First-principles data

Cd2ZnTe3 (space group C2), Bi substituting for Cd (site 1 of 3), 12.5% Bi; r²SCAN; cell parameter a: 14.49 Å; unit-cell parameter b: 6.392 Å; lattice constant c: 9.237 Å; ⟨d⟩ from the doped site to its 4 NNs: 3.115 Å; relative change in mean atomic volume: 2.199 %